Task: estimate the HSE06 ΔSCF on r2SCAN+rVV10 geometries result for a surface Hf atom (bonded to 6 O, and to S of the adsorbate; 1.9 Å below the adsorbate-free surface's top heavy atom) beside reacted H2S (split into SH (on Hf) and H (on O)) on hydroxyl-terminated monoclinic HfO₂ (1̄11) (terminal OH: 2.3 nm⁻², bridging OH: 2.3 nm⁻², H₂O: 2.3 nm⁻²) (θ = 0.76 nm⁻²) (remark: its lab check passed, but had no case like this; its calibration, in a metal, may not carry over; other products may be lower; less sure for a transition metal in a compound).
Answer: Hf 4f7/2 binding energy (referenced to the vacuum level of the adsorbate-free surface, calibrated to one measured line) 21.00 eV